Computed values

formula & space group & theory & remark & ΔH$_{mix}$ relative to TiWPt$_2$Si$_4$ (P2/m) and TiWCo$_2$Si$_4$ (P2/m) [meV/atom] \\
\hline
TiWCoPtSi4 & Cm & PET-OMat-S (machine-learned potential) & doubtful: the cell and its end members may not have kept one structure & 8.281 \\
monoclinic Pt$_3$CoW$_2$Ti$_2$Si$_8$ & C2/m & PET-OMat-S (machine-learned potential) & doubtful: the cell and its end members may not have kept one structure & -3.917 \\